{"formula": "GaAs", "case": "O_As-H_i, charge 0, atom: As with 4 Ga at 2.43 to 2.44 Å, 3.3 Å from the defect", "xc": "HSE06 ΔSCF on r²SCAN geometries", "remark": "such values missed their lab check; one k-point can split like atoms by about 0.3 eV", "core-level As 3d binding-energy shift (relative to the perfect crystal) [eV]": -0.12}